Calculated properties

As₂F₁₂KRb [P1̄]
functional: PBEsol
calculated density: 3.435 g cm⁻³
average nearest-neighbor distance: 1.902 angstrom
cell parameter a: 5.000 angstrom
unit cell dimension b: 5.003 angstrom
cell length c: 10.03 angstrom
mean Rb-site bond distance (CN = 12): 3.030 angstrom

ordered MgS₀.₂Te₀.₈ [R3m]
functional: r²SCAN
calculated density: 3.523 g cm⁻³
average nearest-neighbor distance: 2.684 angstrom
cell parameter a: 4.450 angstrom
cell length c: 54.76 angstrom
mean Mg-site bond distance (CN = 4): 2.733 angstrom

CaZn₂ [P6/mmm]
functional: r²SCAN
calculated density: 4.387 g cm⁻³
average nearest-neighbor distance: 2.770 angstrom
cell parameter a: 4.437 angstrom
cell length c: 3.793 angstrom
mean Zn-site bond distance (CN = 10): 3.060 angstrom

AlKO₆Zr₂ [Amm2], input geometry with Cm symmetry
functional: r²SCAN
calculated density: 3.181 g cm⁻³
average nearest-neighbor distance: 1.962 angstrom
cell parameter a: 7.306 angstrom
unit cell dimension b: 5.697 angstrom
cell length c: 8.641 angstrom
minimum distance from Al to any other atom: 1.807 angstrom

Al₈CuNiW₂ [P4/mmm]
functional: PBEsol
calculated density: 5.641 g cm⁻³
average nearest-neighbor distance: 2.550 angstrom
cell parameter a: 6.142 angstrom
cell length c: 5.506 angstrom
mean W-site bond distance (CN = 10): 2.608 angstrom

AlAuN₂ [R3m]
functional: PBE
calculated density: 8.261 g cm⁻³
average nearest-neighbor distance: 1.965 angstrom
cell parameter a: 3.206 angstrom
cell length c: 17.07 angstrom
mean Au-site bond distance (CN = 4): 2.159 angstrom

AlAsPSb [Pmm2]
functional: PBEsol
calculated density: 4.986 g cm⁻³
average nearest-neighbor distance: 2.553 angstrom
cell parameter a: 3.909 angstrom
unit cell dimension b: 5.283 angstrom
cell length c: 4.106 angstrom
mean Sb-site bond distance (CN = 4): 2.662 angstrom

Zr2Se3S [Cm]
functional: PBE+D3(BJ)
calculated density: 5.257 g cm⁻³
average nearest-neighbor distance: 2.618 angstrom
cell parameter a: 13.58 angstrom
unit cell dimension b: 3.711 angstrom
cell length c: 6.425 angstrom
interaxial angle β in the conventional cell: 118.2 °

W3MoTe8 [P-6m2]
functional: rVV10
calculated density: 8.672 g cm⁻³
average nearest-neighbor distance: 2.768 angstrom
cell parameter a: 3.597 angstrom
cell length c: 28.50 angstrom
mean Te-site bond distance (CN = 3): 2.768 angstrom

perovskite rubidium manganese fluoride, +1% [110] uniaxial strain
functional: LDA
calculated density: 4.666 g cm⁻³
average nearest-neighbor distance: 2.230 angstrom
shortest Rb–X distance (X in the first shell): 2.902 angstrom
maximum distance from Rb to its first-shell neighbors: 2.943 angstrom
average strain perpendicular to the loading direction: -0.312 %
lab value: unstrained RbMnF3 (cubic perovskite, Pm-3m): density = 4.317 g/cm³ (300 K, X-ray density)

K2InBO4 [F-43m]
functional: r²SCAN
calculated density: 3.503 g cm⁻³
average nearest-neighbor distance: 1.996 angstrom
cell parameter a: 7.978 angstrom
mean In-site bond distance (CN = 4): 1.984 angstrom

Au₂Bi₄NdY [P4mm]
functional: PBEsol
calculated density: 11.85 g cm⁻³
average nearest-neighbor distance: 3.096 angstrom
cell parameter a: 4.611 angstrom
cell length c: 9.646 angstrom
mean Nd-site bond distance (CN = 12): 3.346 angstrom